First-principles data

SrCr2As2O8 (P1) by PBE+U => net magnetic moment μ 0.6 Bohr magnetons per atom